Computed values

crystal	space group	method	result
tetragonal CuMnOSe	P4/nmm	r²SCAN+rVV10	mass per unit volume 5.21 g/cc; energy relative to competing phases 82 meV atom⁻¹; cohesive energy 4.33 eV atom⁻¹; DOS at E$_{F}$ 0.38 per eV per atom
cubic Fe$_{3}$GeH	Pm-3m	r2SCAN meta-GGA	atomic volume 10.3 Å³/atom